LDA on r2SCAN+rVV10 geometries run on isolated slab with 6 metal-atom layers built from bulk P42/nmc ZrO2 in the (101) orientation, indexed on a 3.6 × 3.6 × 5.2 Å cell, with 2 H2O taken up on each face, doped with 1 Ge for Zr per 45 Å² cell, dopants in the middle layers (remark: not checked against measurements) finished: solution energy (rutile GeO2 consumed, monoclinic ZrO2 formed) = 0.357 eV per Ge